Computed values

Compound, System, Functional, Remark, Mean energy of the second-lowest minority-spin V d level in the conduction band (above the valence band edge) [eV], Bottom of the second-lowest minority-spin V d level in the conduction band (above the valence band edge) [eV], Top of the second-lowest minority-spin V d level in the conduction band (above the valence band edge) [eV], Filling of the second-lowest minority-spin V d level in the conduction band [%], Share on V of the second-lowest minority-spin V d level in the conduction band [%]
heavily vanadium-doped β-Ga₂O₃ (C2/m) with dopants occupying 8.33% of the gallium sites (3.2×10²¹ atoms/cm³), "periodic array of neutral dopants, site beside 6 O, at the undoped r2SCAN lattice, no spin-orbit coupling", TASK on r2SCAN geometries, not checked against measurements, 6.85, 6.13, 8.61, 0.0, 65